[vdW-DF] ZrScTe(001) in P4/nmm, 7.9-Å-thick slab: calculated bandgap = 0.00 eV
[PBEsol] Pt4Ru4Mo4WTa3 in Immm: calculated bandgap = 0.00 eV
[DD-PBE0] GaGe3C3N in Pm: calculated bandgap = 2.91 eV
[HISS] Nb2Ta2CN(11-20) in P3m1, 7.8-Å-thick slab: calculated bandgap = 0.00 eV